We ran HSE06 hybrid DFT on interstitial H near the interface of Al2O3 on As-terminated In0.5Ga0.5As(001) (0.3 Å into the amorphous Al2O3 from interface 2, the lower As-terminated (001) face of In0.5Ga0.5As against Al2O3, bonded to 1 O at charge +1, bonded to 2 Al at charge -1) (remark: one site in one model; one charge is only metastable; includes a wider rearrangement of the stack; its depth differs with its charge; this method missed its lab check) and found that its thermodynamic charge transition level ε(+1/-1) referenced to the In0.5Ga0.5As valence band maximum is 0.56 eV, its E_c − E(+1/-1), In0.5Ga0.5As is -0.04 eV, its E_t − E_v (+1/-1), a-Al2O3 is 4.15 eV and its trap depth below the conduction band of amorphous Al2O3, +1/-1 transition is 1.28 eV.

When w-ZnO with a 180° domain wall on (21-30) (IDB* inversion domain boundary, kinks every 2½ unit cells, wall step by motion of these kinks, biaxial strain of +4% normal to the c axis) is calculated with r²SCAN+rVV10 (remark: this method missed its lab check), the excess length normal to the domain wall is 5 pm.

When oxygen vacancy (V_O) in amorphous indium gallium oxide with In:Ga = 3:1 is calculated with HSE06 (relaxed in HSE06) (remark: a learned potential made the glass; not checked against measurements), the standard deviation across sites of the minimum activation energy for a single vacancy jump, in the +2 charge state is 0.22 eV.

When HF-adsorbed hydroxylated hexagonal La2O3(0001) (0.8 HF nm⁻², rearranged OH termination) (lateral cell area of 1.20 nm²) is calculated with HSE06//r²SCAN+rVV10 (remark: a rebuilt layer, which a real surface needn't reach), the shift of the vacuum level from the unmodified surface, relative to the potential deep in the slab is 0.08 eV.